## zirconium(III) nitride (ZrN) [Fm-3m], under uniaxial compression along [111], all other stress components relaxed
DFT-r2SCAN results
true compressive stress (at 12% compressive strain): 41.2 GPa
true compressive stress (at 14% compressive strain): 46.8 GPa
true compressive stress (at 16% compressive strain): 51.7 GPa
true compressive stress (at 18% compressive strain): 54.8 GPa
true compressive stress (at 20% compressive strain): 55.3 GPa
true compressive stress (at 22% compressive strain): 53.4 GPa